{"formula": "Mg3(AsO4)2", "sg": "Cmce", "xc": "r2SCAN meta-GGA", "nearest neighbours (As–O) [Å]": 1.68, "nearest neighbours (Mg–O) [Å]": 2.00}
{"formula": "tetragonal AgPt6Zn", "sg": "P4/mmm", "xc": "r2SCAN meta-GGA", "nearest neighbours (Pt–Pt) [Å]": 2.74, "nearest neighbours (Pt–Zn) [Å]": 2.74, "nearest neighbours (Pt–Ag) [Å]": 2.78}